Computed values

SrLaMgNbO6 in I-4, positive charge carriers (holes) by HSE06+SOC -> S (600 K, doping 1e+18 cm⁻³) 815 μV K⁻¹, S (600 K, doping 1e+19 cm⁻³) 617 μV K⁻¹, S (600 K, doping 1e+20 cm⁻³) 419 μV K⁻¹, S (600 K, doping 1e+21 cm⁻³) 226 μV K⁻¹
thoreaulite (SnTa2O6), positive charge carriers (holes) by r2SCAN+SOC -> S (600 K, doping 1e+18 cm⁻³) 649 μV K⁻¹, S (600 K, doping 1e+19 cm⁻³) 451 μV K⁻¹, S (600 K, doping 1e+20 cm⁻³) 255 μV K⁻¹, S (600 K, doping 1e+21 cm⁻³) 83 μV K⁻¹
ScGa(BO3)2 in R-3, holes by HSE06+SOC -> S (600 K, doping 1e+18 cm⁻³) 836 μV K⁻¹, S (600 K, doping 1e+19 cm⁻³) 637 μV K⁻¹, S (600 K, doping 1e+20 cm⁻³) 440 μV K⁻¹, S (600 K, doping 1e+21 cm⁻³) 246 μV K⁻¹
WCoB in Pnma, mobile electrons by r2SCAN+SOC (remark: The undoped crystal's own electrons and holes change the coefficient by 10 μV/K or more up to 10²¹ per cm³ at 300 K, up to 10²¹ at 600 K and up to 10²¹ at 900 K, and the second set's often at heavier doping and lower temperature too. Those values hang on the overlap, and on giving electrons and holes the same relaxation time. r2SCAN can close a real gap. HSE06 gives these bands no gap) -> S (600 K, doping 1e+18 cm⁻³) -10 μV K⁻¹, S (600 K, doping 1e+19 cm⁻³) -10 μV K⁻¹, S (600 K, doping 1e+20 cm⁻³) -11 μV K⁻¹, S (600 K, doping 1e+21 cm⁻³) -19 μV K⁻¹
C8H4O4Sn in C2, mobile electrons by r2SCAN+SOC -> S (600 K, doping 1e+18 cm⁻³) -710 μV K⁻¹, S (600 K, doping 1e+19 cm⁻³) -512 μV K⁻¹, S (600 K, doping 1e+20 cm⁻³) -313 μV K⁻¹, S (600 K, doping 1e+21 cm⁻³) -118 μV K⁻¹
AgBi2CuO2Se2 in P-4m2, positive charge carriers (holes) by r2SCAN+SOC (remark: The undoped crystal's own electrons and holes change the coefficient by 10 μV/K or more up to 10¹⁹ per cm³ at 600 K and up to 10²⁰ at 900 K, and the second set's often at heavier doping and lower temperature too. Those values, of which some even have their sign reversed, hang on the gap, and on giving electrons and holes the same relaxation time. r2SCAN usually makes a gap too narrow. HSE06 gives these bands a gap of 0.83 eV) -> S (600 K, doping 1e+18 cm⁻³) -50 μV K⁻¹, S (600 K, doping 1e+19 cm⁻³) 452 μV K⁻¹, S (600 K, doping 1e+20 cm⁻³) 330 μV K⁻¹, S (600 K, doping 1e+21 cm⁻³) 153 μV K⁻¹
SrZn2P2 in P-3m1, holes by r2SCAN+SOC (remark: The undoped crystal's own electrons and holes change the coefficient by 10 μV/K or more up to 10¹⁸ per cm³ at 900 K, and the second set's often at heavier doping and lower temperature too. Those values hang on the gap, and on giving electrons and holes the same relaxation time. r2SCAN usually makes a gap too narrow. HSE06 gives these bands a gap of 1.45 eV) -> S (600 K, doping 1e+18 cm⁻³) 558 μV K⁻¹, S (600 K, doping 1e+19 cm⁻³) 362 μV K⁻¹, S (600 K, doping 1e+20 cm⁻³) 183 μV K⁻¹, S (600 K, doping 1e+21 cm⁻³) 67 μV K⁻¹
half-Heusler ScPdBi, mobile electrons by HSE06+SOC -> S (600 K, doping 1e+18 cm⁻³) 9 μV K⁻¹, S (600 K, doping 1e+19 cm⁻³) -136 μV K⁻¹, S (600 K, doping 1e+20 cm⁻³) -280 μV K⁻¹, S (600 K, doping 1e+21 cm⁻³) -111 μV K⁻¹
rhombohedral BaBiO3, mobile electrons by HSE06+SOC -> S (600 K, doping 1e+18 cm⁻³) -482 μV K⁻¹, S (600 K, doping 1e+19 cm⁻³) -313 μV K⁻¹, S (600 K, doping 1e+20 cm⁻³) -138 μV K⁻¹
Al(OH)2Cl·2H2O in C2/c, holes by r2SCAN+SOC (remark: The holes are so heavy that they may hop rather than move in bands, which the calculation assumes) -> S (600 K, doping 1e+18 cm⁻³) 828 μV K⁻¹, S (600 K, doping 1e+19 cm⁻³) 630 μV K⁻¹, S (600 K, doping 1e+20 cm⁻³) 431 μV K⁻¹, S (600 K, doping 1e+21 cm⁻³) 229 μV K⁻¹
pyrite FeS2, positive charge carriers (holes) by r2SCAN+SOC (remark: The undoped crystal's own electrons and holes change the coefficient by 10 μV/K or more up to 10¹⁸ per cm³ at 600 K and up to 10²⁰ at 900 K, and the second set's often at heavier doping and lower temperature too. Those values, of which some even have their sign reversed, hang on the gap, and on giving electrons and holes the same relaxation time. r2SCAN usually makes a gap too narrow; The holes are so heavy that they may hop rather than move in bands, which the calculation assumes) -> S (600 K, doping 1e+18 cm⁻³) 785 μV K⁻¹, S (600 K, doping 1e+19 cm⁻³) 749 μV K⁻¹, S (600 K, doping 1e+20 cm⁻³) 553 μV K⁻¹, S (600 K, doping 1e+21 cm⁻³) 354 μV K⁻¹
Na3MoO3F3 in R3, positive charge carriers (holes) by r2SCAN+SOC (remark: The holes are so heavy that they may hop rather than move in bands, which the calculation assumes) -> S (600 K, doping 1e+18 cm⁻³) 847 μV K⁻¹, S (600 K, doping 1e+19 cm⁻³) 649 μV K⁻¹, S (600 K, doping 1e+20 cm⁻³) 450 μV K⁻¹, S (600 K, doping 1e+21 cm⁻³) 249 μV K⁻¹
AgCuZrTe3 in C2/m, holes by HSE06+SOC -> S (600 K, doping 1e+18 cm⁻³) 423 μV K⁻¹, S (600 K, doping 1e+19 cm⁻³) 312 μV K⁻¹, S (600 K, doping 1e+20 cm⁻³) 149 μV K⁻¹, S (600 K, doping 1e+21 cm⁻³) 56 μV K⁻¹
Ba3SnTeS4 in Cmcm, electrons by r2SCAN+SOC -> S (600 K, doping 1e+18 cm⁻³) -544 μV K⁻¹, S (600 K, doping 1e+19 cm⁻³) -348 μV K⁻¹, S (600 K, doping 1e+20 cm⁻³) -169 μV K⁻¹, S (600 K, doping 1e+21 cm⁻³) -53 μV K⁻¹
Ca6AlN5 in P63/mcm, mobile electrons by HSE06+SOC -> S (600 K, doping 1e+18 cm⁻³) -462 μV K⁻¹, S (600 K, doping 1e+19 cm⁻³) -268 μV K⁻¹, S (600 K, doping 1e+20 cm⁻³) -107 μV K⁻¹
ordered Sr0.75Ca0.25TiO3 in C2, positive charge carriers (holes) by HSE06+SOC -> S (600 K, doping 1e+18 cm⁻³) 800 μV K⁻¹, S (600 K, doping 1e+19 cm⁻³) 602 μV K⁻¹, S (600 K, doping 1e+20 cm⁻³) 404 μV K⁻¹, S (600 K, doping 1e+21 cm⁻³) 209 μV K⁻¹
chalcopyrite LiInTe2, mobile electrons by HSE06+SOC -> S (600 K, doping 1e+18 cm⁻³) -479 μV K⁻¹, S (600 K, doping 1e+19 cm⁻³) -296 μV K⁻¹, S (600 K, doping 1e+20 cm⁻³) -177 μV K⁻¹, S (600 K, doping 1e+21 cm⁻³) -99 μV K⁻¹
ScAlF6 in Fm-3m, positive charge carriers (holes) by r2SCAN+SOC -> S (600 K, doping 1e+18 cm⁻³) 870 μV K⁻¹, S (600 K, doping 1e+19 cm⁻³) 671 μV K⁻¹, S (600 K, doping 1e+20 cm⁻³) 473 μV K⁻¹, S (600 K, doping 1e+21 cm⁻³) 274 μV K⁻¹
BiTa3O9 in P21/m, mobile electrons by r2SCAN+SOC -> S (600 K, doping 1e+18 cm⁻³) -750 μV K⁻¹, S (600 K, doping 1e+19 cm⁻³) -552 μV K⁻¹, S (600 K, doping 1e+20 cm⁻³) -355 μV K⁻¹, S (600 K, doping 1e+21 cm⁻³) -168 μV K⁻¹
ordered CuIn0.5Al0.5Se0.5S1.5 in P1, mobile electrons by HSE06+SOC -> S (600 K, doping 1e+18 cm⁻³) -380 μV K⁻¹, S (600 K, doping 1e+19 cm⁻³) -193 μV K⁻¹, S (600 K, doping 1e+20 cm⁻³) -63 μV K⁻¹
Sr2Ca2Bi2S in I4/mmm, mobile electrons by r2SCAN+SOC (remark: The undoped crystal's own electrons and holes change the coefficient by 10 μV/K or more up to 10¹⁸ per cm³ at 900 K, and the second set's often at heavier doping and lower temperature too. Those values hang on the gap, and on giving electrons and holes the same relaxation time. r2SCAN usually makes a gap too narrow) -> S (600 K, doping 1e+18 cm⁻³) -461 μV K⁻¹, S (600 K, doping 1e+19 cm⁻³) -272 μV K⁻¹, S (600 K, doping 1e+20 cm⁻³) -132 μV K⁻¹, S (600 K, doping 1e+21 cm⁻³) -70 μV K⁻¹
Na2H4Te2O7 in P-1, positive charge carriers (holes) by HSE06+SOC -> S (600 K, doping 1e+18 cm⁻³) 762 μV K⁻¹, S (600 K, doping 1e+19 cm⁻³) 564 μV K⁻¹, S (600 K, doping 1e+20 cm⁻³) 365 μV K⁻¹, S (600 K, doping 1e+21 cm⁻³) 166 μV K⁻¹
Te2SO7 in Pmn21, mobile electrons by HSE06+SOC -> S (600 K, doping 1e+18 cm⁻³) -737 μV K⁻¹, S (600 K, doping 1e+19 cm⁻³) -539 μV K⁻¹, S (600 K, doping 1e+20 cm⁻³) -342 μV K⁻¹, S (600 K, doping 1e+21 cm⁻³) -152 μV K⁻¹
cubic PbTiO3 in Pm-3m, positive charge carriers (holes) by r2SCAN+SOC -> S (600 K, doping 1e+18 cm⁻³) 596 μV K⁻¹, S (600 K, doping 1e+19 cm⁻³) 399 μV K⁻¹, S (600 K, doping 1e+20 cm⁻³) 210 μV K⁻¹, S (600 K, doping 1e+21 cm⁻³) 78 μV K⁻¹